Q: What does HSE06 give for the monoclinic As1 In3 N1 Sb1 (010) surface (Cm, No. 8) (film 8.2 angstroms in thickness)?
A: The electron affinity (EA) is 4.07 eV.

Task: estimate the PBEsol result for Au on the Pt site (Au_Pt) in cubic Pt1 Sn1 Ti6 (Pm-3, No. 200) (1 out of 4).
Answer: N(E) within ~0.4 eV of EF 1.147 states/eV per atom

Q: What does LDA give for Zr on the Y site (Zr_Y) in monoclinic K1 S4 Si1 Y1 (P2_1, No. 4) (1 out of 4)?
A: The calculated largest gap near EF is 2.168 eV and the calculated ε(lowest unoccupied) − ε(highest occupied) is 0.112 eV.

Task: estimate the MACE-MPA-0+D3(BJ) (machine-learned potential) result for rhombohedral B2 Ca1 O6 Si1 (R-3, No. 148).
Answer: stiffness matrix element C44 53.60 GPa and Poisson's ratio from the Hill-averaged bulk and shear moduli 0.267